DFT results

crystal	system	functional	remark	result
α-cristobalite SiO2(101) with 4.9 single silanols per nm²	etch step (*O)3SiF + HF(g) → (*O)2SiF2 + *OH (HF breaking the Si-O back bond; biaxially strained by -4%), 1.50 nm² cell	transition-state theory on HSE06-D3(BJ)//r2SCAN+rVV10	r2SCAN+rVV10 missed its lab check on barriers	decadic logarithm of the barrier-crossing frequency per vacant site in s⁻¹ from the gas at 1 Torr and 250 °C -8.0; decadic logarithm of the barrier-crossing frequency per vacant site in s⁻¹ from the gas at 1 Torr and 600 °C -3.7; common logarithm of the rate coefficient in s⁻¹ for crossing the barrier from the adsorbed state at 25 °C -15.9; common logarithm of the rate coefficient in s⁻¹ for crossing the barrier from the adsorbed state at 250 °C -3.8; common logarithm of the rate coefficient in s⁻¹ for crossing the barrier from the adsorbed state at 600 °C 2.7
Ge(111) with a monolayer of H (one on each outermost Ge atom)	etch step (*Ge)SiH(OH)2 + HCl(g) → *GeH + SiHCl(OH)2(g) (HCl breaking the last Si-Ge back bond), 1.25 nm² slab model	transition-state theory on rev-vdW-DF2//r2SCAN+rVV10	r2SCAN+rVV10 missed its lab check on barriers	decadic logarithm of the barrier-crossing frequency per vacant site in s⁻¹ from the gas at 1 Torr and 25 °C -10.9; decadic logarithm of the barrier-crossing frequency per vacant site in s⁻¹ from the gas at 1 Torr and 250 °C -5.4; decadic logarithm of the barrier-crossing frequency per vacant site in s⁻¹ from the gas at 1 Torr and 600 °C -2.3; common logarithm of the rate coefficient in s⁻¹ for crossing the barrier from the adsorbed state at 25 °C -5.7; common logarithm of the rate coefficient in s⁻¹ for crossing the barrier from the adsorbed state at 250 °C 1.8; common logarithm of the rate coefficient in s⁻¹ for crossing the barrier from the adsorbed state at 600 °C 5.8